Computed values

Ti3Cu2 (space group I4/mmm) (on the lattice of Zr3Cu2) was studied in hybrid DFT (HSE06), where its density of states within about 0.2 eV of the Fermi level equals 0.835 states/eV per atom. Cu3In2Ge (space group P6/mmm, hexagonal) (in the Ni3In2Ge lattice) was studied in DFT-LDA, where its density of states within about 0.2 eV of the Fermi level equals 0.362 states/eV per atom. Within M11-L, La3CaAu (space group Pm-3m, cubic) (remark: doubtful: the run may have ended in a false, metastable or unconverged electronic or spin state) is found to have a density of states within about 0.2 eV of the Fermi level of 1.172 states/eV per atom. BaAl2Sn2 (space group I4/mmm, tetragonal) was studied in DFT (PBEsol), where its density of states within about 0.2 eV of the Fermi level equals 0.319 states/eV per atom, its Drude plasma energy (mean over directions) equals 4.589 eV, its Drude plasma energy (in the basal plane) equals 4.558 eV, its Drude plasma energy (along c) equals 4.650 eV, its resistivity times mean free path, ρλ (mean over directions) equals 20.97 10⁻¹⁶ Ω m² and its resistivity times mean free path, ρλ (in the basal plane) equals 21.87 10⁻¹⁶ Ω m². VCu (space group Pmma, orthorhombic) was studied in WC, where its density of states within about 0.2 eV of the Fermi level equals 0.762 states/eV per atom and its mean Fermi velocity equals 3.504 10⁵ m/s. Within BEEF-vdW, MgScAuCu (space group F-43m) (on the lattice of MgScIrCu) is found to have a density of states within about 0.2 eV of the Fermi level of 0.580 states/eV per atom and a mean Fermi velocity of 5.671 10⁵ m/s. Within hybrid DFT (HSE06), Ca2Al3 (space group Immm, orthorhombic) is found to have a density of states within about 0.2 eV of the Fermi level of 0.468 states/eV per atom. Within DFT (r2SCAN), NbNi2 (space group Immm, orthorhombic) is found to have a density of states within about 0.2 eV of the Fermi level of 0.692 states/eV per atom and a mean Fermi velocity of 3.762 10⁵ m/s.